Simulation summary

Calculations on C₂H₆Zn (space group No. 14) (at a pressure of 2 GPa) with GLLB-SC yield a calculated bandgap energy of 6.84 eV.
Calculations on Rb₂InBiI₆ (space group No. 146) (at a pressure of 1 GPa) with HISS+SOC (remark: doubtful: this method may have relaxed the cell to another structure than the given one) yield a calculated bandgap energy of 0.97 eV.
With GW (G0W0@PBEsol), we obtain for Sc₂O₂S (space group No. 164) a calculated bandgap energy of 3.88 eV.
Calculations on CaPdSb₂O₆ (space group No. 146) with PBEsol yield a calculated bandgap energy of 0.93 eV.
Calculations on Sc₂MoSi₅ (space group No. 107) with HSE06 yield a calculated bandgap energy of 0.00 eV.
With r2SCAN+SOC, we obtain for In₂NAs (space group No. 160) (at the lattice parameters of In₂NP) a calculated bandgap energy of 0.00 eV.
With DSH, we obtain for Mg₃Ga₂O₆ (space group No. 160) a calculated bandgap energy of 5.81 eV.
Calculations on Ga4AlAs2N3 (space group P1) with HSE06 yield a calculated bandgap energy of 1.76 eV.
With HSE06, we obtain for RbC₂O₂ (space group No. 12) (at the lattice parameters of CsC₂O₂) a calculated bandgap energy of 4.26 eV.
With PBEsol, we obtain for Ca3AlO (space group Pm-3m) (-1% uniaxial strain along [110]) a calculated bandgap energy of 0.00 eV.
With r²SCAN, we obtain for Si₂TeS₃ (space group No. 5) a calculated bandgap energy of 2.52 eV.
With HSE06, we obtain for Ga₃AlPAs₃ (space group No. 25) (+1.5% [010] uniaxial strain) a calculated bandgap energy of 1.76 eV.
Calculations on MnPd2O6 (space group P-31m) with B3LYP yield a calculated bandgap energy of 2.83 eV.
Calculations on RbNa₄CuO₂Se (space group No. 123) (at the lattice parameters of KNa₄CuO₂Se) with HSE06 yield a calculated bandgap energy of 2.72 eV.
Calculations on SrCaF₄ (space group No. 123) (periodic 1/1 multilayer) with DD-RSH-CAM yield a calculated bandgap energy of 13.18 eV.
With LDA, we obtain for HfLiZn (space group P-6m2) a calculated bandgap energy of 0.00 eV.